{"formula": "amorphous SiO2 containing one OH for every six silicon atoms (simulated as Si36O75H6)", "case": "one CO molecule", "xc": "transition-state theory on PBE0-D3(BJ) on r2SCAN+rVV10 geometries", "remark": "not checked against measurements; the glass is a bond-switching model; uncertain by an order of magnitude or more; a real film may be far more permeable; in some cells one of the path's saddles is unconfirmed, so the barrier may be too low, or what the saddle joins is unconfirmed, or the top is approximate, as no saddle converged", "log₁₀[P/(mol m⁻¹ s⁻¹ Pa⁻¹)] for the dilute gas at 25 °C, 5-cell median": -26.7, "log₁₀[P/(mol m⁻¹ s⁻¹ Pa⁻¹)] for the dilute gas at 200 °C, 5-cell median": -22.3, "log₁₀[P/(mol m⁻¹ s⁻¹ Pa⁻¹)] for the dilute gas at 400 °C, 5-cell median": -20.0}
{"formula": "the reaction N2H4* → 2 NH2* on Mo(110) precovered with 1.7 (CH3)3CN per nm²", "case": "1.75 nm² cell", "xc": "harmonic transition-state theory on r2SCAN+rVV10//rev-vdW-DF2", "remark": "the same calculation in rev-vdW-DF2 missed its lab check on clean surfaces' barriers", "log10(k_f/s⁻¹) at 200 °C": 10.7, "log10(k_f/s⁻¹) at 300 °C": 11.2, "log10(k_f/s⁻¹) at 400 °C": 11.6, "log10 of the reverse rate constant in s⁻¹ at 300 °C, per site at unit coverages": -15.3}
{"formula": "HNMe2 adsorbed on bare monoclinic HfO2(001)", "case": "molecular adsorption, coverage 0.95 nm⁻²", "xc": "r2SCAN+rVV10", "remark": "the surface is metastable, as it has a lower form", "slab deformation energy [eV]": 0.29, "distortion energy of the adsorbate, E_dist,ads [eV]": 0.04, "interaction energy of the deformed adsorbate and surface [eV]": -2.07, "non-local dispersion part of the adsorption energy [eV]": -0.30}
{"formula": "interstitial Zn atom in phosphosilicate glass with P/Si ratio 1/8", "case": "energetically preferred site of each cell, arithmetic mean over cells", "xc": "r2SCAN+rVV10 on r2SCAN geometries", "remark": "not checked against measurements; the glass is a bond-switching model", "(2+/+) charge transition level above the VBM [eV]": 2.47, "(+/0) charge transition level above the VBM [eV]": 2.50}
{"formula": "the gas-phase dissociative ionization e⁻ + AlCl(OSiMe3) → Al(OSiMe3) + Cl⁺ + 2 e⁻", "xc": "B2GP-PLYP-D3(BJ)//ωB97X-D3(BJ)", "remark": "not checked against measurements", "thermodynamic threshold energy at 0 K [eV]": 15.87}
{"formula": "the gas-phase reaction GaH2(OH) → GaH + H2O", "xc": "r2SCAN-D4//PBE0-D3(BJ)", "remark": "not checked against measurements", "ΔrH(298 K) [kJ mol⁻¹]": 145.6}
{"formula": "elementary step CH2C(C)C(C)CH* + * → CH2CC* + CHCC* on Ru(10-11)", "xc": "RPBE//rev-vdW-DF2", "intrinsic activation energy of the surface step, from the adsorbed reactant [eV]": 0.86}
{"formula": "IGZO (ZnInGaO4)", "sg": "#160", "case": "Ca replacing Ga (Ca_Ga), ordered host, 1×10²⁰ defects per cm³ in charge state -1, excluding free-carrier scattering", "xc": "PBEsol (partly with r2SCAN force constants) + T-matrix and Boltzmann transport", "remark": "the same calculation in r2SCAN missed its lab check on dopants that give free carriers; the real, disordered material conducts heat much less well", "mean inverse phonon lifetime at 0.5 THz from the defect mass difference alone [ns⁻¹]": 0.0011, "mean inverse phonon lifetime at 1 THz from the defect mass difference alone [ns⁻¹]": 0.017, "mean inverse phonon lifetime at 1.5 THz from the defect mass difference alone [ns⁻¹]": 0.087, "mean inverse phonon lifetime at 2 THz from the defect mass difference alone [ns⁻¹]": 0.25, "mean inverse phonon lifetime at 3 THz from the defect mass difference alone [ns⁻¹]": 0.57, "mean inverse phonon lifetime at 4 THz from the defect mass difference alone [ns⁻¹]": 2.7}
{"formula": "chlorine transfer from adsorbed SiCl2N(CH3)2 to the Si-terminated TiSi(210) surface (b < c < a setting) to form adsorbed SiClN(CH3)2", "xc": "rev-vdW-DF2", "remark": "this method missed its lab check", "intrinsic activation energy of the surface step, from the adsorbed reactant [eV]": 0.03}
{"formula": "Sn2Ni4Ca", "sg": "#140", "case": "r²SCAN geometry", "xc": "HSE06", "(ρ₀λ)_a, constant mean free path [×10⁻¹⁶ Ω m²]": 21.4, "ρ₀λ product along c (constant mean free path approximation) [×10⁻¹⁶ Ω m²]": 10.3, "ratio λ/⟨σ⟩ of mean free path to direction-averaged conductivity (constant λ) [×10⁻¹⁶ Ω m²]": 15.7}
{"formula": "hydroxylated α-cristobalite SiO2(101) (single silanols, 4.9 OH/nm²)", "case": "band of the Si-O stretch of OH bonded to Si (mixed with the motion of the slab's own bonds; the lower in wavenumber of 2 such; one mode per cell) at the reacting site after the step O-H* + Mo(NtBu)2(NMe2)2 → O-Mo(NtBu)2(NMe2)* + HNMe2, in-plane cell area of 1.6 nm²", "xc": "PBEsol", "remark": "such values missed their lab check in r2SCAN+rVV10; the product may have lower forms", "harmonic frequency [cm⁻¹]": 887}
{"formula": "Cu20Al80 in the amorphous state", "case": "liquid-quenched", "xc": "PBEsol", "remark": "a learned potential made the glass", "density of states at the Fermi level [states/(eV atom)]": 0.38}
{"formula": "sinoite (disilicon dinitride oxide)", "case": "Ag at an interstitial site (Ag_i)", "xc": "HSE06", "remark": "a lower state may be missing; the carriers may be the host's own; a further charge may be stable; this method missed its lab check", "most positive stable charge state [e]": 1, "lowest thermodynamically stable charge state [e]": -1}
{"formula": "elementary step CH2CCHCH* + * → C2H2* + CH2C* on Ir(111)", "xc": "harmonic transition-state theory on optB88-vdW//rev-vdW-DF2", "remark": "the same calculation in rev-vdW-DF2 missed its lab check on barriers", "log10(k_f/s⁻¹) at 200 °C": 2.6, "log10(k_f/s⁻¹) at 300 °C": 4.5, "log10(k_f/s⁻¹) at 400 °C": 5.8, "log10 of the reverse rate constant in s⁻¹ at 300 °C, per site at unit coverages": 1.8}
{"formula": "elemental silicon (Si)", "case": "Ag on a lattice site (Ag_Si), lowest formation energy configuration for each q", "xc": "HSE06", "lowest eigenvalue of the elastic dipole tensor in charge state -2, with the Fermi level at the VBM (positive for lattice expansion) [eV]": -1.8, "intermediate principal value of the elastic dipole tensor (positive = expansive) for charge state -2, Fermi level at the VBM [eV]": 5.0, "P_1 in the -2 charge state for E_F = E_v (elastic dipole principal values ordered P_1 ≥ P_2 ≥ P_3, positive for dilatation of the crystal) [eV]": 5.0}
{"formula": "the reaction SiI3OCH(CH3)2* → SiI2OCH(CH3)2* + I* on Si-terminated C49-TiSi2(021) (axes a < c < b)", "xc": "harmonic transition-state theory on r2SCAN+rVV10//rev-vdW-DF2", "remark": "the same calculation in rev-vdW-DF2 missed its lab check on barriers", "log10(k_f/s⁻¹) at 200 °C": 11.7, "log10(k_f/s⁻¹) at 300 °C": 11.9, "log10(k_f/s⁻¹) at 400 °C": 12.0, "log10 of the reverse rate constant in s⁻¹ at 300 °C, per site at unit coverages": -2.6, "log10 of the fraction of gas-phase collisions with the surface that lead to reaction at 300 °C": -0.6}
{"formula": "alpha-Al2O3", "sg": "R-3c", "case": "C on Al's site next to a vacancy of Al, charge +2, spin 2, about C1 symmetry, nucleus: Al with 6 O at 1.89 to 1.94 Å, part of the defect, 3.69 Å from the atom with the most spin", "xc": "r2SCAN on HSE06 geometries", "remark": "the ground state is unsure; the isotropic part lacks core polarization", "²⁷Al Fermi contact coupling A_iso [MHz]": -0.28, "axial part b of the aluminum-27 hyperfine interaction (A∥ = A_iso + 2b) [MHz]": 0.17}
{"formula": "perovskite CaTiO3 with 1 Sc for Ti and 1 F for O in 8 formula units", "case": "lowest arrangement found, stress-free, space group P1, pseudocubic axes a ≤ b ≤ c, single domain at 0 K and fixed strain", "xc": "LDA", "remark": "the same calculation in r2SCAN+rVV10 missed its lab check; functionals disagree on how polar it is; the cell is polar, so this may be a frozen ferroelectric's response; r2SCAN+rVV10 overestimates undoped CaTiO3's permittivity", "average total (electronic + ionic) dielectric constant": 172, "static dielectric tensor component ε_aa": 105, "b-axis static dielectric constant": 211, "static dielectric constant along c": 201}
{"formula": "CH2-bridged OSG (SiCOH) with CH2 at 25% of the bridging sites (modeled as Si32C16O48H32)", "case": "reaction Si-C + NH3 → Si-NH2 + H-C of one molecule with one Si-C bond, unreacted molecule next to one representative bond, d(Si–C) = 1.87 Å, attacked Si bound to 2 O + 2 C, leaving C to 2 H + 2 Si, angles to the bond at C = 108°, 108°, 120°", "xc": "r2SCAN+rVV10", "remark": "the glass is a bond-switching model", "q_Bader(attacked Si) [e]": 3.03, "net atomic charge of the leaving C from Bader analysis [e]": -1.44, "Bader effective charge of the N atom originating from the molecule [e]": -1.20, "q_Bader(transferred H) [e]": 0.40}
{"formula": "bare TiN(100)", "case": "reaction Mo(C6H6)2 → C12H11Mo* + H* (by C-H scission, on the surface's metal atoms) at a full inhibitor layer of acetylacetone (enol) (bound by Hacac → C5H7O2* + ½ H2; 3.4 per nm²), less one molecule per cell,, 1.78 nm² cell, gas at 10 Pa", "xc": "transition-state theory on rev-vdW-DF2//r2SCAN+rVV10", "remark": "not checked against measurements; from a constrained structure, not a true saddle; its electronic state is in doubt; with estimated vibrations", "log10(k/s⁻¹) from the adsorbed state at 250 °C": -17.1}
{"formula": "InGaZnO4:Sc (R3m, 25% substitution on the Ga site, [Sc] = 3.1×10²¹ cm⁻³)", "case": "crystalline, Ga and Zn in distinct layers, ordered neutral dopants, lattice constants fixed at pristine r2SCAN values, SOC neglected", "xc": "r2SCAN", "remark": "not checked against measurements", "calculated energy gap of the pure host crystal [eV]": 1.748, "calculated energy gap between the highest occupied and lowest unoccupied bands of the doped cell on the k-point mesh [eV]": 1.999}
{"formula": "Si(NH2)3–NHCH3 + H3O⁺(aq) (Si–N acid hydrolysis, SiCN cluster model)", "case": "3 extra explicit H2O, [etchant] = 1 M, associative pathway", "xc": "ωB97M-V/C-PCM//B3LYP-D4", "remark": "this method missed its lab check; the change with temperature is unreliable; probably overstates the barrier, as another protonated group would leave first; ωB97M-V's Si-N barriers are far below those from measured etch rates", "log₁₀(k_TST/s⁻¹) per bond (80 °C, [etchant] = 1 M)": 7.2, "log₁₀(k_TST/s⁻¹) per bond (160 °C, [etchant] = 1 M)": 8.5}
{"formula": "organosilicate glass (SiCOH) with CH3/Si = 1 (Si22C22O33H66 model)", "case": "reaction Si-O + H2O → Si-OH + H-O of one molecule with one Si-O bond, lowest-lying among such bonds considered", "xc": "PBE0-D3(BJ) on r2SCAN+rVV10 geometries", "remark": "the same calculation in r2SCAN+rVV10 missed its lab check on reaction energies; the glass is a bond-switching model", "reaction energy ΔE referenced to the isolated molecule and the bare glass, negative if favorable [eV]": -0.53}
{"formula": "the aqueous cleavage of the Si-O bond of Si(CH3)(OH)2-OSiH3 (a cluster model of a low-k organosilicate) by HF", "case": "3 further explicit waters, etchant at 1 mol/L, associative path", "xc": "DLPNO-CCSD(T)/CBS//B3LYP-D4 plus ωB97M-V/SMD solvation", "remark": "this method missed its lab check", "relative Gibbs energy of the pre-reactive complex (25 °C, separated reactants as zero) [kJ mol⁻¹]": 24.3, "Gibbs free energy difference ΔG at 25 °C of transition state 1 (Si-F formation accompanied by H transfer) with respect to the sum of the isolated reactants [kJ mol⁻¹]": 80.8, "G_rel of the 1st intermediate (adduct, T = 25 °C, referenced to separated reactants) [kJ mol⁻¹]": 70.4, "second-intermediate free energy referenced to the free reactants (adduct, 25 °C) [kJ mol⁻¹]": 49.9, "ΔG_PC relative to isolated reactants (T = 25 °C) [kJ mol⁻¹]": 9.5}
{"formula": "antipolar orthorhombic (Pbca) Hf0.5Zr0.5O2 with Mg on 3.12% of the cation sites and compensating vacancies on 1.56% of the O sites", "case": "clamped to the polar phase's (001) plane at -1% biaxial strain, in its own lowest orientation, one quasi-random Zr16Hf15MgO63 cell", "xc": "r2SCAN", "remark": "not checked against measurements", "energy relative to the polar o-phase (Pca2_1) film [meV per formula unit]": -15.5}
{"formula": "bare NiSi(010), in the setting Pnma, whose b is the shortest axis", "case": "Cl atom (in BCl2; bonded to B, and to Ni of the surface) of reacted BCl3 (split into BCl2 (on Ni and Si) and Cl (on Si)), coverage 0.89 per nm²", "xc": "r2SCAN ΔSCF on r2SCAN+rVV10 geometries", "remark": "not checked against measurements; the thin slab distorts; the surface is metastable, as it has a lower form; other products may be lower", "Cl 2p3/2 XPS chemical shift referenced to Cl bonded to B in the free BCl3 molecule after addition of the adsorbate-free surface's work function [eV]": -3.55, "initial-state contribution to the chlorine 2p3/2 chemical shift from chlorine bonded to boron in BCl3 vapour, corrected by adding the adsorbate-free substrate's work function [eV]": -0.47, "final-state component ΔE_final of the Cl 2p3/2 shift from Cl bonded to B in BCl3 gas, after addition of the work function of the surface without adsorbate [eV]": -3.08}
{"formula": "calcium-substituted zincblende Al0.67Sc0.33N with a cation-site dopant fraction of 12.5% balanced by vacancies at 4.17% of the nitrogen positions", "case": "cell and ions relaxed to zero stress, single Al26Sc16Ca6N46 SQS cell", "xc": "r2SCAN", "remark": "not checked against measurements", "energy relative to the wurtzite phase [meV per formula unit]": 151.1}
{"formula": "Al(EtCp)(CH3)2 adsorbed on Al/Ni-terminated NiAl(110)", "xc": "optB88-vdW//rev-vdW-DF2", "remark": "the same calculation in rev-vdW-DF2 missed its lab check", "surface binding energy of the adsorbate, E_b (negative if bound) [eV]": -1.11, "formation energy, ΔE_form, using solid Al, CH4 gas and H2 gas as references [eV]": 6.89}
{"formula": "monoclinic zirconium(IV) oxide", "case": "Re replacing Zr (Re_Zr), N↑ − N↓ equivalent to 2 μB at q = -1 and 1 μB at q = -2, higher-lying local minimum at q = -1", "xc": "r2SCAN + one-dimensional multiphonon theory with HSE06 coupling", "remark": "one charge is never the lowest (negative U); the spin is unsure; such values missed their lab check badly, and real capture can be far faster", "direct multiphonon electron capture cross-section at 300 K, charge state -1 [cm²]": 6.1e-18}
{"formula": "H interstitial in amorphous In-Ga-Zn-O (In:Ga:Zn = 1:3:6)", "case": "N = 154 atoms, sample 1", "xc": "DD-PBE0 + transition-state theory with r2SCAN prefactors", "remark": "a learned potential made the glass; the activation energy is too high, to judge by measurements", "activation energy of the defect diffusion coefficient, charge +1, 100–400 °C [eV]": 1.22, "log10 of the frequency factor D_0 for diffusion in cm²/s, charge +1, 100–400 °C": -1.4}
{"formula": "PdSi", "sg": "Pnma", "case": "stoichiometric crystal", "xc": "RPBE + transition-state theory with r2SCAN vibrations", "remark": "the same calculation in r2SCAN missed its lab check on diffusion in compounds; a lower path may exist", "activation energy for net-transport (non-tracer) diffusion of whole formula units along the a axis at 300 °C [eV]": 2.18, "base-10 logarithm of the formula-unit diffusion coefficient for net, non-tracer transport parallel to a, in cm²/s, at 100 °C": -31.1, "base-10 logarithm of the formula-unit diffusion coefficient for net, non-tracer transport parallel to a, in cm²/s, at 300 °C": -20.8, "base-10 logarithm of the formula-unit diffusion coefficient for net, non-tracer transport parallel to a, in cm²/s, at 400 °C": -17.9}
{"formula": "Hf2In5", "sg": "P4/mbm", "case": "r2SCAN structure", "xc": "PBEsol", "average Fermi velocity [×10⁵ m/s]": 4.69}